Simulation summary

Compound & Case & Method & Remark & Result \\
\hline
aqueous conversion of [CdCl(OH)(H2O)3] (distorted trigonal bipyramidal, singlet) to [CdCl(OH)(H2O)] (T-shaped, singlet) & atom balance closed with H2O(liq) & PBE0-D3(BJ)/SMD//B3LYP-D4 with no outer waters & not checked against measurements & standard Gibbs energy change at 25 °C 0.6 kJ/mol \\
single pseudomorphic atomic layer of Nb on Mo(110) & - & r²SCAN+rVV10 & the added element's arrangement is assumed & work function 4.74 eV \\